Pt₂Pd₄GeSi₂ in P1, neutral Ge(Si) center (site 2 of 2), 27-atom cell, from the pure elements
functional: PET-OMat-S (machine-learned potential)
E_form: 0.80 eV

In₂GaPAs₂ in Pm, neutral v(P) center (next to 3 Ga and 1 In), 24-atom cell, from the pure elements
functional: PET-OMAD-S (machine-learned potential)
E_form: 2.47 eV